BEEF-vdW gives a neutral Mg vacancy (next to 10 Mg and 2 Y) in Mg14YMn (P-6m2) (32-atom cell) an electronic density of states near the Fermi level (within about 0.4 eV) of 0.583 states/eV per atom, a spin polarization ratio near the Fermi energy of -12.60 %, a total magnetization of the cell of 8.156 μ_B and a largest local magnetic moment (spin contribution) of 3.810 μ_B.

DFT (r2SCAN) gives a La$_\text{Lu}$ center in LuVO$_{4}$ (C2/c, no. 15) (1 in 4) a substitution energy of 0.05 eV.

DFT-PBEsol predicts that the (010) surface of CuCd2GaS4 (Cm) (3.9 Å film) has a specific surface energy of 0.32 J/m^2.

r2SCAN+D4 predicts that a sheet of CuAsF$_{5}$ (C2/c, no. 15) (1 layer) (remark: not the ground state) has an electron affinity of 6.88 eV.

DFT (r2SCAN) predicts that an Ag$_\text{Mg}$ center in lithium niobate-type MgTiO$_{3}$ (1 in 8) has a total magnetization of the cell of 0.999 μ_B and a largest local magnetic moment (spin contribution) of 0.425 μ_B.

DFT-PBEsol predicts that Ta$_{2}$NbWC$_{2}$ (P3m1, no. 156) has a second-order elastic constant C$_{33}$ of 509.6 GPa, a second-order elastic constant C$_{44}$ of 131.8 GPa, a polycrystalline Poisson's ratio ν (Hill average) of 0.272, a longitudinal sound velocity v$_{l}$ (polycrystalline) of 5.868 km s⁻¹, a polycrystalline transverse sound velocity of 3.282 km s⁻¹ and a Debye temperature derived from elastic moduli of 459.0 K.

optB88-vdW gives the (100) face of Cu$_{2}$Zn$_{3}$ (Fdd2, no. 43) (8.7 Å film) an electronic density of states near the Fermi level (within about 0.2 eV) of 0.315 states/eV per atom.

r2SCAN+D3(BJ) predicts that Br substituting for Se in Zr3S4Se2 (P-3m1) (1 in 14) has a length of lattice vector a of 3.704 angstrom, a c-axis lattice parameter of 17.91 angstrom, an average distance from the impurity site to the 3 nearest atoms of 2.835 angstrom and a relative variation of the volume per atom of -0.016 %.

rev-vdW-DF2 predicts that a Hf$_\text{i}^{0}$ center in Hf$_{3}$TaSe$_{8}$ (P-3m1, no. 164) (36-atom cell, from the pure elements) (remark: doubtful: it includes the strain energy of another functional's geometry) has a ΔE$_{f}$ of -1.19 eV.

DFT-PBEsol predicts that Cu substituting for Pd (5-fold site) in LaPd2SbP (Cmme) (1 in 12) has a substitution energy of 0.97 eV.

DFT (r2SCAN) gives IrRh (P4/mmm, no. 123) a length of lattice vector a of 2.704 angstrom and a c-axis lattice parameter of 3.835 angstrom.

DFT (LDA) gives Ti$_{2}$NbIn (Fm-3m, no. 225) (remark: doubtful: it includes the strain energy of another functional's geometry) a formation energy per atom of -0.13 eV per atom.

rVV10 gives Ga11GeSe6S6 (P31m) (close pair) (remark: doubtful: the reference from which the result counts may be unsound) a pair association energy (negative favors association) of -0.932 eV.

AM05 gives H substituting for O in antiperovskite Ba3SnO (Pm-3m) (1 in 8) (remark: doubtful: it includes the strain energy of another functional's geometry) a substitution energy of 4.91 eV.

hybrid DFT (HSE06) predicts that Ta substituting for Ti in TiIrZn2 (F-43m) (1 in 8) has a substitution energy of 0.54 eV.

DFT-PBEsol predicts that YLuH$_{2}$O$_{2}$S$_{2}$ (Pm, no. 6) has a total (electronic + ionic) dielectric constant of 13.0.